BEEF-vdW run on MoSe2 in Pa-3 finished: enthalpy of formation = -0.14 eV atom⁻¹; vs experiment: MoSe2 (P63/mmc): formation enthalpy = -234.4 kJ/mol, or -0.8098 eV/atom (298 K, fluorine combustion calorimetry)
DFT-HSE06 run on WV4Zr in F-43m, under 6 GPa finished: theoretical bandgap energy = 0.00 eV
DFT-PBEsol run on ScRbSe2 in R-3m finished: harmonic mean of the directional hole effective masses = 0.363 mₑ, VRH shear modulus G = 26.48 GPa, aggregate Young's modulus Y (VRH) = 65.96 GPa, elastic constant C11 = 79.32 GPa, elastic constant C12 = 22.81 GPa
rVV10 run on Sb2AsBi9 in P1 (remark: without LO-TO splitting) finished: highest-frequency Γ mode without LO–TO splitting = 144 cm⁻¹